First-principles data

With PBE+D3(BJ), we obtain for trigonal Bi₂Sb₄Te₉ (space group P-3m1) a single-crystal elastic constant C33 of 50.85 GPa, a single-crystal elastic constant C44 of 36.78 GPa and a ν_VRH of 0.242.